PBEsol on HSE06 geometries predicts that a vacancy on the O sublattice in monoclinic zirconium oxide (charge -1, spin 1/2, on the O site with 4 Zr at a mean 2.21 Å, about C1 symmetry, nucleus: Zr with 6 O at 2.03 to 2.32 Å, 3.31 Å from the atom with the most spin) (remark: not checked against measurements; the sign means little, as η is near 1) has a CQ(⁹¹Zr) of -22.8 MHz. HSE06 gives the C–vacancy complex (C_O–V_O) in ordered Hf0.5Zr0.5O2 (No. 7) (polar orthorhombic phase, Hf and Zr in alternate (001) planes, charge +1, spin 1/2, on the O site with 2 Hf and 2 Zr at a mean 2.19 Å and the O site with 2 Hf and 2 Zr at a mean 2.19 Å, about C1 symmetry, nucleus: Zr with 6 O at 2.06 to 2.37 Å and 1 C at 2.45 Å, 2.45 Å from the atom with the most spin) (remark: this charge is never the stable one) a CQ(⁹¹Zr) of -17.9 MHz, a quadrupole asymmetry parameter of 0.72, an integrated spin magnetization in the atom's Voronoi volume of 0.042 electrons, an integrated s spin density inside the atomic PAW sphere of 0.006 electrons, a p-orbital spin population in the atom's PAW sphere of 0.004 electrons and a d-projected spin magnetization within the atom's PAW sphere of 0.021 electrons.